wurtzite BeO (space group P63mc), F on O's site | DFT (r2SCAN) (remark: may be far off, from a poor partition) | Q_Bader(F), q = +1 -0.94 e | Q_Bader(F), q = -1 -1.01 e
interstitial F in a stack of orthorhombic Hf0.5Zr0.5O2 between TiN(111) electrodes with 5.6 more O per nm², depth in electrode 1.6 Å (from interface 1), sheet density 6.3×10¹³ cm⁻² | DFT (PBEsol) (remark: one site in one model; the defect moves or rebonds away from this site) | net atomic charge of F from Bader analysis -0.85 e
monoclinic As₂Se₃, point defect Fᵢ | r2SCAN+rVV10 | Q_Bader(F), q = +1 -0.70 e | Q_Bader(F), q = -1 -0.74 e
F on N's site in a stack of amorphous HfO₂ between TiN(001) electrodes with 5.2 more O per nm², electrode surface layer at interface 1, local coordination 1×Hf + 5×Ti, areal concentration 8.6×10¹³ cm⁻² | LAK (remark: one site in one model; includes another atom's leaving its site) | net atomic charge of F from Bader analysis -0.85 e
rutile SnO₂, point defect F_O | DFT (r2SCAN) | Q_Bader(F), q = +1 -0.79 e
YAl₃N₄ (space group No. 8), point defect Fᵢ, ordered phase of the alloy | DFT (r2SCAN) | Q_Bader(F), q = -1 -0.93 e
alpha-quartz SiO2 (space group P3221), interstitial F | DFT (r2SCAN) (remark: the guest may have taken a host atom's site) | Q_Bader(F), q = +1 -0.90 e
F-for-C substitution in a monoclinic HfO₂(001) stack with Ti₃AlC(001) electrodes on both sides, located in the electrode at a distance of 2.1 Å from interface #1, CN = 6 (Ti), areal concentration 7.5×10¹³ cm⁻² | LAK (remark: one site in one model) | net atomic charge of F from Bader analysis -0.91 e
hexagonal La₂O₃ (space group No. 164), point defect Fᵢ | DFT (r2SCAN) | Q_Bader(F), q = -1 -0.82 e
HfO₂ (space group No. 137), point defect Fᵢ | DFT (r2SCAN) | Q_Bader(F), q = +3 -0.77 e | Q_Bader(F), q = +1 -0.78 e | Q_Bader(F), q = -1 -0.82 e
ordered Hf₀.₅Zr₀.₅O₂ (space group No. 4), point defect F_O, ordered alloy, 2a site coordinated by 2 Zr, 1 Hf and 1 O at an average distance of 2.21 Å | DFT (r2SCAN) | Q_Bader(F), q = +1 -0.82 e | Q_Bader(F), q = -1 -0.84 e
diamond cubic Si, point defect Fᵢ | DFT (r2SCAN) (remark: may be far off, from a poor partition) | Q_Bader(F), q = +1 -0.97 e | Q_Bader(F), q = -1 -0.86 e
2H-WS₂, point defect Fᵢ | r2SCAN+rVV10 | Q_Bader(F), q = -1 -0.72 e
an adatom of F on free-standing monolayer GaS | hybrid DFT (HSE06) (remark: the same atoms are lower as another defect; such sites, shapes and spins missed their lab check) | QB(F) at q = 0 -0.74 e | spin magnetic moment per supercell, charge state -1 0.0 Bohr magnetons | d(F–Ga) to the nearest neighbour at q = -1 1.77 Å | height of the F atom above the outermost atomic plane (q = -1) 2.24 Å | QB(F) at q = -1 -0.76 e
zinc-blende InP (space group F-43m), interstitial F | r2SCAN+rVV10 | Q_Bader(F), q = +1 -0.85 e | Q_Bader(F), q = -1 -0.85 e
tetragonal perovskite BaTiO₃, point defect Fᵢ | DFT (r2SCAN) (remark: the perfect host is probably unstable at 0 K; the guest may have taken a host atom's site) | Q_Bader(F), q = +2 -0.81 e
orthorhombic Ta₃N₅, point defect Fᵢ | DFT (r2SCAN) | Q_Bader(F), q = -1 -0.77 e
rutile GeO2 (space group P42/mnm), interstitial F | DFT (r2SCAN) | Q_Bader(F), q = +1 -0.76 e | Q_Bader(F), q = -1 -0.82 e
interstitial F in a stack of amorphous SiO₂ sandwiched between Mo(110) electrodes, with an excess of 1.8 O per nm², depth in electrode 2.8 Å (from interface 1), sheet density 8.9×10¹³ cm⁻² | hybrid DFT (HSE06) (remark: one site in one model) | net atomic charge of F from Bader analysis -0.85 e
cubic BAs (space group F-43m), F on As's site | DFT (r2SCAN) | Q_Bader(F), q = +1 -0.88 e | Q_Bader(F), q = 0 -0.90 e | Q_Bader(F), q = -1 -0.91 e
MgAl2O4 spinel (space group Fd-3m), interstitial F | DFT (r2SCAN) (remark: the guest may have taken a host atom's site; this charge state isn't settled) | Q_Bader(F), q = +2 -0.93 e
sinoite (Si₂ON₂), point defect F_O | DFT (r2SCAN) (remark: this charge state isn't settled) | Q_Bader(F), q = -2 -0.89 e
cubic Y₂O₃, point defect Fᵢ | DFT (r2SCAN) | Q_Bader(F), q = -1 -0.84 e
zinc blende CdS, point defect Fᵢ | DFT (r2SCAN) | Q_Bader(F), q = +1 -0.67 e | Q_Bader(F), q = -1 -0.82 e
CuAu-ordered GaAlAs2 (space group P-4m2), F on As's site, an ordered alloy | DFT (r2SCAN) | Q_Bader(F), q = +2 -0.97 e | Q_Bader(F), q = 0 -1.00 e | Q_Bader(F), q = -2 -1.00 e
c-BP, point defect F_P | DFT (r2SCAN) | Q_Bader(F), q = +1 -0.86 e | Q_Bader(F), q = 0 -0.87 e | Q_Bader(F), q = -1 -0.89 e